MnBi2Se2Te2 (space group R-3m) / PBE+D3(BJ) / electron band mass: 0.87 m_e
orthorhombic TiSiO4 (space group No. 26) / rSCAN / atomic volume: 18.1 Å3/atom
rhombohedral ordered In0.5Ga0.5P0.5Sb0.5 (space group No. 160), (11-20) surface plane, 6.3 Å thick film / DFT-PBEsol / valence band maximum below the vacuum level: 4.89 eV
ScAsSeTe2, sheet / HSEsol (remark: doubtful) / valence band maximum below the vacuum level: 6.10 eV